First-principles data

compound; space group; functional; calculated energy gap [eV]
CoMnCaGe₂; I4̄m2, tetragonal; HSE06; 0.00